First-principles data

Formula & Theory & Remark & Result \\
\hline
a single Al adatom on bare InAs(110) & transition-state theory on rev-vdW-DF2 with r2SCAN+rVV10's prefactor & the same calculation in r2SCAN+rVV10 missed its lab check on barriers; the adatom is metastable, as it's lower once it enters or rearranges the surface & rate per path of hopping in the easiest direction (25 °C) 4.4e+06 s⁻¹; rate per path of hopping in the easiest direction (100 °C) 7.3e+07 s⁻¹; rate per path of hopping in the easiest direction (250 °C) 1.8e+09 s⁻¹; rate per path of hopping in the easiest direction (400 °C) 1.1e+10 s⁻¹ \\
aluminum adatom on rhodium (100) & transition-state theory on RPBE with r2SCAN+rVV10's prefactor & the same calculation in r2SCAN+rVV10 missed its lab check on barriers & rate per path of hopping in the easiest direction (25 °C) 0.0019 s⁻¹; rate per path of hopping in the easiest direction (100 °C) 2.6 s⁻¹; rate per path of hopping in the easiest direction (250 °C) 9900 s⁻¹; rate per path of hopping in the easiest direction (400 °C) 950000 s⁻¹ \\
individual Ru adatom on Cu(111) in the presence of 0.25 ML of coadsorbed Cl & transition-state theory on r2SCAN+rVV10 & not checked against measurements; the search for paths was incomplete; the adatom is metastable, as it's lower once it enters or rearranges the surface; the added element's arrangement is assumed; the prefactor is assumed, and may be tenfold off & rate per path of hopping in the easiest direction (25 °C) 1e+06 s⁻¹; rate per path of hopping in the easiest direction (100 °C) 3e+07 s⁻¹; rate per path of hopping in the easiest direction (250 °C) 1.5e+09 s⁻¹; rate per path of hopping in the easiest direction (400 °C) 1.4e+10 s⁻¹ \\
copper adatom on platinum (100) & transition-state theory on r2SCAN+rVV10 & this method missed its lab check on barriers & rate per path of hopping in the easiest direction (25 °C) 0.038 s⁻¹; rate per path of hopping in the easiest direction (100 °C) 25 s⁻¹; rate per path of hopping in the easiest direction (250 °C) 40000 s⁻¹; rate per path of hopping in the easiest direction (400 °C) 2.4e+06 s⁻¹ \\
single W adatom on Mo(110) with Pb in a quarter of its top layer & transition-state theory on PBEsol with r2SCAN+rVV10's prefactor & not checked against measurements; the adatom is metastable, as it's lower once it enters or rearranges the surface; the added element's arrangement is assumed & rate per path of hopping in the easiest direction (25 °C) 1.6e-20 s⁻¹; rate per path of hopping in the easiest direction (100 °C) 4.9e-14 s⁻¹; rate per path of hopping in the easiest direction (250 °C) 1.2e-06 s⁻¹; rate per path of hopping in the easiest direction (400 °C) 0.015 s⁻¹ \\
single Ti atom adsorbed on Al(111) at a biaxial strain of −3% & transition-state theory on RPBE with r2SCAN+rVV10's prefactor & not checked against measurements; functionals disagree on its spin; only a scale, as the barrier is under 3 kT & rate per path of hopping in the easiest direction (400 °C) 2.9e+11 s⁻¹ \\
hydrogen adatom on zirconium (0001) & transition-state theory on PBEsol & the same calculation in r2SCAN+rVV10 missed its lab check on barriers & rate per path of hopping in the easiest direction (25 °C) 1.6e+08 s⁻¹; rate per path of hopping in the easiest direction (100 °C) 1.6e+09 s⁻¹; rate per path of hopping in the easiest direction (250 °C) 2.4e+10 s⁻¹; rate per path of hopping in the easiest direction (400 °C) 1.1e+11 s⁻¹ \\
single Ni atom adsorbed on Au(111) at a biaxial strain of −1.5% & transition-state theory on PBEsol with r2SCAN+rVV10's prefactor & not checked against measurements & rate per path of hopping in the easiest direction (25 °C) 1.2e+10 s⁻¹; rate per path of hopping in the easiest direction (100 °C) 3.7e+10 s⁻¹; rate per path of hopping in the easiest direction (250 °C) 1.3e+11 s⁻¹ \\